Calculated properties

Crystal; Space group; Functional; Remark; Computed E_g [eV]
monoclinic ordered NaTa₀.₅Nb₀.₅N₂; P2/m, monoclinic; HSE06; -; 2.0
orthorhombic LiB₆O₉F; Pna2₁, orthorhombic; HSE06; -; 8.4
rhombohedral potassium rhodium oxide (K₃Rh₂O₆); R3̄, rhombohedral; HSE06; -; 0.9
monoclinic KSbP₂Se₆; P2₁, monoclinic; r²SCAN+rVV10; -; 2.1
monoclinic yttrium platinum selenide (Y₆PtSe₅); C2/m, monoclinic; HSE06; -; 0.0
monoclinic CsVOBr₄; C2, monoclinic; HSE06; -; 1.9
orthorhombic KBrO₂F₂; Cmcm, orthorhombic; HSE06; -; 6.0
orthorhombic intermetallic ScMn₅Pt₆; Cmmm, orthorhombic; r2SCAN; -; 0.0
rhombohedral lithium yttrium titanium sulfide (Li₃Y₃TiS₈); R3̄m, rhombohedral; HSE06; -; 2.1
orthorhombic cerium plutonium hydride (CePu₂H₈); Immm, orthorhombic; r2SCAN; -; 0.0
Sr3CdPdO6; R-3c; HSE06; -; 3.5
rhombohedral rubidium rhenium oxide (Rb₃Re₂O₈); R3̄m, rhombohedral; HSE06; -; 0.0
Zr2Ni3IrSi4; P-4m2; r2SCAN; -; 0.0
tetragonal CH₃CeO₇S; P4₁, tetragonal; HSE06; -; 4.7
ZrPd6In; P4/mmm; r2SCAN; -; 0.0
Nd2MgRuO6; P21/c; HSE06; 4f levels left out; 1.9
monoclinic barium palladium osmium oxide (Ba₂PdOsO₆); C2/m, monoclinic; HSE06; -; 1.1
monoclinic strontium chromium nitride (Sr₅CrN₅); C2/m, monoclinic; r2SCAN; -; 0.3
monoclinic MnGeO₂Br; P2₁/m, monoclinic; HSE06; -; 1.5
monoclinic sodium cerium yttrium selenide (Na₃Ce₂YSe₆); C2/m, monoclinic; HSE06; -; 2.9
orthorhombic BeSiO₃; Ibam, orthorhombic; HSE06; -; 7.5
monoclinic KNbSiO₅; C2/c, monoclinic; HSE06; -; 4.3
trigonal AlSiSe₃; P3̄1m, trigonal; HSE06; -; 2.5
monoclinic K₂Re₃C₂N₂Se₅; P2₁/c, monoclinic; r2SCAN; -; 1.5
monoclinic BaAu₂GeSe₂S₂; C2, monoclinic; r²SCAN+rVV10; -; 0.9
cubic MnSO₄; F4̄3m, cubic; HSE06; -; 6.0
triclinic Ba₃Mo₂O₂(PO₄)₄; P1̄, triclinic; HSE06; -; 2.8
Zr5MnRu4; P4/mmm; r2SCAN; -; 0.0
cubic lanthanum rhodium telluride (La₃Rh₃Te₄); I4̄3d, cubic; HSE06; -; 0.0
orthorhombic calcium aluminum nitride (Ca₇Al₃N₂); Cmmm, orthorhombic; r2SCAN; -; 0.0
orthorhombic sodium lead bromide (Na₂PbBr₄); Cmmm, orthorhombic; HSE06; -; 4.1
Ba4ZrOs3O12; R-3m; HSE06; -; 1.2